When an O atom (bonded to C; one of 3 alike) of intact adsorbed dicobalt hexacarbonyl tert-butylacetylene on monoclinic HfO2(-111) hydroxylated to 2.3 bridged and 2.3 terminal OH groups/nm² (coverage = 0.76/nm2) is calculated with r2SCAN on r2SCAN+rVV10 geometries, the O Bader charge (ground state) is -1.15 e and the initial-state ΔBE(O 1s) range across like atoms (max − min) is 0.11 eV.